DFT results

Ga4PdIr3Ca2 (space group P-4m2, No. 115) | r2SCAN | interband contribution to ε2 at 3 eV: 10 | interband contribution to ε2 at 5 eV: 5.2